Computed values

Ag1 Cd2 I7 [I2_12_12_1, no. 24] by GGA-PBE → calculated least direct gap 2.06 eV
Mn1 Pt1 Y1 [Imma, no. 74] by r²SCAN → density 10.04 g/cm³, energy above competing phases 73 meV/atom, cohesive energy 5.18 eV/atom, states at Fermi level 0.70 per eV per atom